Calculated properties

orthorhombic Ag2AsS3 (Imm2), (010) face, 17.1 Å slab
functional: DFT (r2SCAN)
mean distance to the nearest neighbour: 2.339 Å
distance between the film's outermost nuclei: 15.12 Å
shortest distance between two atoms: 2.190 Å

tetragonal ordered CdSe0.5Te0.5 (P4/nmm), (100) face, 6.3 Å slab
functional: DFT (r2SCAN)
mean distance to the nearest neighbour: 2.733 Å
distance between the film's outermost nuclei: 4.421 Å
shortest distance between two atoms: 2.607 Å